| Crystal | Symmetry | Functional | Length of lattice vector a [angstrom] | c-axis length [angstrom] |
|---|---|---|---|---|
| Al3Nb | No. 139 | r2SCAN | 3.835 | 8.579 |